Simulation summary

formula & space group & method & result & experimental value \\
\hline
Ca1 N1 Zn1 & P42/mmc, No. 131 & DFT (r2SCAN) & density 4.057 g/cc; ⟨d_NN⟩ 2.119 Å; lattice parameter a 3.817 Å; c-axis length 6.714 Å; average distance from the Zn site to its 2 nearest neighbors 1.908 Å & - \\
Cl2 La2 O1 S3 Sn2 & Pm, No. 6 & DFT-PBEsol & density 4.094 g/cc; ⟨d_NN⟩ 2.579 Å; lattice parameter a 6.870 Å; length of lattice vector b 4.055 Å; c-axis length 10.69 Å; conventional unit-cell parameter β 108.0 degrees & - \\
bismuth selenoiodide & C2/m, No. 12 & r2SCAN+D3(BJ) & density 6.834 g/cc; ⟨d_NN⟩ 2.906 Å; lattice parameter a 13.20 Å; length of lattice vector b 4.181 Å; c-axis length 9.104 Å; conventional unit-cell parameter β 126.6 degrees & BiSeI (Pnma): density 7.16 g/cm³ (298 K, X-ray) \\
Sc1 Ta3 & P63/mmc, No. 194 & DFT (r2SCAN) & density 12.41 g/cc; ⟨d_NN⟩ 2.861 Å; lattice parameter a 6.055 Å; c-axis length 4.953 Å; average distance from the Ta site to its 12 nearest neighbors 3.018 Å & - \\
Hf1 O9 Pb3 Ti2 & P4mm, No. 99 & hybrid DFT (HSE06) & density 8.467 g/cc; ⟨d_NN⟩ 2.017 Å; lattice parameter a 3.909 Å; average distance from the Hf site to its 5 nearest neighbors 2.020 Å & - \\
In1 Ti3 Zn2 & Cmmm, No. 65 & DFT (r2SCAN) & density 6.458 g/cc; ⟨d_NN⟩ 2.796 Å; lattice parameter a 4.018 Å; length of lattice vector b 12.04 Å; c-axis length 4.138 Å; average distance from the In site to its 12 nearest neighbors 2.897 Å & - \\
Mo2 Rh5 W1 & Amm2, No. 38 & DFT (r2SCAN) & density 12.95 g/cc; ⟨d_NN⟩ 2.694 Å; lattice parameter a 4.373 Å; length of lattice vector b 5.464 Å; c-axis length 9.556 Å; average nearest-neighbor distance around Mo (CN = 12) 2.725 Å & - \\
Pd3PtGe4 & Pm & DFT (r2SCAN) & density 10.30 g/cc; ⟨d_NN⟩ 2.490 Å; lattice parameter a 5.756 Å; length of lattice vector b 3.617 Å; c-axis length 6.232 Å; conventional unit-cell parameter β 90.06 degrees & - \\
Br1 Hf1 I5 K2 & I4mm, No. 107 & DFT (r2SCAN) & density 4.292 g/cc; ⟨d_NN⟩ 3.049 Å; lattice parameter a 8.244 Å; c-axis length 11.06 Å; average distance from the K site to its 12 nearest neighbors 4.053 Å & - \\
Nb3Ag2 & Fmmm & DFT (r2SCAN) & density 9.285 g/cc; ⟨d_NN⟩ 2.811 Å; average nearest-neighbor distance around Ag (CN = 14) 3.042 Å & - \\
Be1 Cd3 Se4 & R3m, No. 160 & hybrid DFT (HSE06) & density 5.303 g/cc; ⟨d_NN⟩ 2.496 Å; lattice parameter a 4.160 Å; c-axis length 41.50 Å; average distance from the Cd site to its 4 nearest neighbors 2.623 Å & - \\
B2 Ba1 Er1 O6 & R-3, No. 148 & DFT-PBEsol & density 5.146 g/cc; ⟨d_NN⟩ 1.589 Å; lattice parameter a 5.197 Å; c-axis length 17.47 Å; average distance from the Er site to its 6 nearest neighbors 2.172 Å & - \\
InGa5ScN7 & R3m & DFT (r2SCAN) & density 5.811 g/cc; ⟨d_NN⟩ 1.970 Å; lattice parameter a 3.265 Å; c-axis length 56.29 Å; average distance from the N site to its 4 nearest neighbors 2.005 Å & - \\
Ag1 Ca8 Pd3 & P422, No. 89 & DFT (r2SCAN) & density 3.638 g/cc; ⟨d_NN⟩ 3.070 Å; lattice parameter a 7.182 Å; c-axis length 6.619 Å; average distance from the Pd site to its 10 nearest neighbors 3.132 Å & - \\
Au2 Cr1 O2 & P-3m1, No. 164 & DFT (r2SCAN) & density 12.14 g/cc; ⟨d_NN⟩ 2.082 Å; lattice parameter a 2.926 Å; c-axis length 8.818 Å; mean radius of the first coordination shell around the gold site 2.266 Å & - \\
In4GaAlAs6 & P3m1 & DFT (r2SCAN) & density 5.240 g/cc; ⟨d_NN⟩ 2.548 Å; lattice parameter a 4.204 Å; c-axis length 20.82 Å; mean radius of the first coordination shell around the arsenic site 2.582 Å & - \\